Simulation summary

compound	system	method	remark	log10(k/s⁻¹) from the adsorbed state at 250 °C
amorphous HfO2 surface bearing 6.7 OH groups per nm²	reaction O-H* + Hf(NMe2)4 → O-Hf(NMe2)3* + HNMe2 (Hf(NMe2)4 = tetrakis(dimethylamido)hafnium) at a full inhibitor layer of octylphosphonic acid (bound by OctPO3H2 + OH* → PC8H17O3* + H* + H2O; 5.0 per nm²), at a gas pressure of 10 Pa, in a 1.19 nm² simulation cell	transition-state theory on optB88-vdW//r2SCAN+rVV10	not checked against measurements; from a constrained structure, not a true saddle; one patch of a glass that a learned potential made; the reference layer relaxed to a lower form; with estimated vibrations	-147.2